Calculated properties

According to DFT-HSE06, La3N3Ni2P2 (I4/mmm) has a volume of 15.3 Å³ per atom.
According to DFT-HSE06, Ba substituting for Ca (next to 1 Ca, 12 Pt and 3 Sr) in SrCa3Pt8 (Cm) (1 in 9) has a substitution energy of 0.43 eV.
At the rVV10 level, an ultrathin sheet of Cl2Ti (R3m) (4L) shows a hole mass (harmonic mean over directions) of 0.665 m_e.
According to CAM-B3LYP+SOC, ScInS2 (P63/mmc) has a calculated widest gap near the Fermi level of 3.418 eV and a calculated gap between filled and empty levels of 3.418 eV.
According to DFT-HSE06, a neutral vacancy on the tantalum sublattice (V_Ta) (11-fold site) in Ni4P4Ta5 (P-1) (supercell of 26 atoms) has a density of states within about 0.4 eV of the Fermi level of 0.337 states/eV per atom.
At the PBEsol+DMFT level, substitutional molybdenum on the hafnium site (Mo_Hf) in AlGe4Hf2 (P-4m2) (1 out of 8) shows a largest lasting moment of a d shell in the paramagnet of 0.086 μB and a largest instantaneous moment of a d shell of 1.775 μB.
According to DFT-PBEsol, a (1 0 0)-oriented AsCuPd6 surface (I4/mmm) (6.1 Å slab) has a calculated band gap of 0.00 eV.
According to DFT-r2SCAN, BaO6SrTaY (I-4) (remark: doubtful: the cell and its end members may not have kept one structure) has an energy of mixing from Ba2YTaO6 and Sr2YTaO6 in the I4/m structure of 6.274 meV/atom.
At the DFT-HSE06 level, Cd3MgS2Se2 (R3m) shows a calculated smallest direct gap of 1.824 eV.
According to DFT-r2SCAN, substitutional titanium on the platinum site (Ti_Pt) (next to 6 Te) in mitrofanovite Pt3Te4 (R-3m) (1 out of 12) has a substitution energy of -0.19 eV.
According to PBEsol+D3(BJ), ordered AlAs0.2Sb0.8 (Imm2) has a hole mass (harmonic mean over directions) of 0.302 m_e.
At the DFT-r2SCAN level, a neutral vacancy on the radium sublattice (V_Ra) in F6RaSr2 (I4/mmm) (supercell of 36 atoms) shows a mean outward shift of the defect site's first shell of neighbours of 0.206 Å and a largest shift of a host atom of 0.276 Å.
At the DFT-PBEsol level, a (1 1 0)-oriented Heusler ErInPd2 surface (4.7 Å slab) shows a surface energy of 0.92 J/m².
At the DFT-PBEsol level, a neutral Ga vacancy (site 1 of 2) in YSc2Ga3N6 (C2/m) (36-atom cell) shows a calculated widest gap near the Fermi level of 1.630 eV and a calculated gap between filled and empty levels of 0.000 eV.
At the rVV10 level, substitutional bismuth on the selenium site (Bi_Se) (site 2 of 4) in Mo4S6Se4Ta (Cm) (1 out of 8) shows a density of states within about 0.4 eV of the Fermi level of 0.371 states/eV per atom.
At the DFT-PBEsol level, Ga3GePd4 (R3) shows a density of states within about 0.4 eV of the Fermi level of 0.238 states/eV per atom.
At the DFT-r2SCAN level, a (1 1 0)-oriented ordered RbCl0.8I0.2 surface (I4/mmm) (10.1 Å slab) shows a mean distance to the nearest neighbour of 3.296 Å, a distance between the film's outermost nuclei of 7.639 Å and a shortest distance between two atoms of 3.251 Å.
At the MS-B86bl level, a sheet of HfTaSe2Te2 (C2/m) (2 layers) (remark: doubtful) shows a density of states within about 0.2 eV of the Fermi level of 0.487 states/eV per atom.
At the r²SCAN+D3(BJ)-ATM level, substitutional yttrium on the lanthanum site (Y_La) (8-fold site) in La2O5Si (P2_1/c) (1 out of 8) (remark: doubtful: it includes the strain energy of another functional's geometry) shows a substitution energy of 0.16 eV.
At the r²SCAN+D4 level, neutral hydrogen at an interstitial site (H_i) in Cd2HgMgS4 (Pm) (32-atom cell, chemical potentials of the pure elements) shows a formation energy of 1.56 eV.
At the DFT (LDA) level, substitutional tin on the germanium site (Sn_Ge) in As2Ge2Te5 (P-3m1) (1 out of 8) (remark: doubtful: it includes the strain energy of another functional's geometry) shows a substitution energy of -0.25 eV.
At the DFT-r2SCAN level, a (0 1 0)-oriented Ir5Ta surface (Cmmm) (11.6 Å slab) shows a surface energy of 2.86 J/m².
At the HSE12 level, a (11-20)-oriented KTe surface (P6_3/mmc) (8.3 Å slab) shows a calculated band gap of 1.81 eV.
At the DFT-PBEsol level, neutral cobalt on the titanium site (Co_Ti) in Co2CuTi (P4/mmm) (32-atom cell, chemical potentials of the pure elements) shows a formation energy of 2.00 eV.
According to DFT-PBEsol, substitutional arsenic on the antimony site (As_Sb) in Sb2TaZr5 (C2/c) (1 out of 8) has a density of states within about 0.4 eV of the Fermi level of 0.826 states/eV per atom.
According to DFT-HSE06, Ru substituting for Ge in hexagonal GeSb4Te7 (P-3m1) (1 in 4) (remark: doubtful: it includes the strain energy of another functional's geometry) has a substitution energy of -0.01 eV.
According to DFT-PBEsol, a (1 0 0)-oriented CoFeGe2Sc surface (I-4m2) (5.8 Å slab) has a net magnetic moment of 0.29 μB per atom.
According to DFT-r2SCAN, substitutional manganese on the cobalt site (Mn_Co) (site 1 of 3) in Al6Co3RhRu2 (P1) (1 out of 9) (remark: doubtful: the cells may be in different spin or electronic states, so their differences needn't come from the stated change) has a density of states within about 0.4 eV of the Fermi level of 0.296 states/eV per atom.
According to DFT-PBEsol, CuHf4Pd (P4/mmm) has a density of states within about 0.2 eV of the Fermi level of 0.593 states/eV per atom, a shear modulus (Hill average) of 50.49 GPa, a Young's modulus (Hill average) of 135.1 GPa, an elastic constant C11 of 219.5 GPa, an elastic constant C12 of 70.99 GPa and an elastic constant C13 of 127.0 GPa.
According to MS-B86bl, a neutral vacancy on the sulfur sublattice (V_S) in Al2SSe2 (Imm2) (45-atom cell, chemical potentials of the pure elements) (remark: doubtful: it includes the strain energy of another functional's geometry) has a formation energy of 2.23 eV.
According to HSEsol, a (1 1 0)-oriented Al2CO surface (I-42d) (7.8 Å slab) has a calculated band gap of 1.94 eV.
According to TASK, a (11-20)-oriented ClCsHRb surface (R3m) (9.1 Å slab) has an ionization potential of 3.60 eV.